Simulation summary

| compound | space group | case | theory | result |
|---|---|---|---|---|
| orthorhombic Sc6Ru3Au2 | #71 | - | HSE06 hybrid DFT | enthalpy of formation -0.68 eV/atom |
| tetragonal NbNi2Al | #123 | at the lattice parameters of NbPd2Al | r2SCAN meta-GGA | c13 62.17 GPa; c33 115.2 GPa; c44 72.65 GPa; Poisson's ratio ν_H in the Hill approximation 0.256; polycrystalline longitudinal sound velocity 4.869 km/s; shear sound speed (polycrystalline) 2.790 km/s |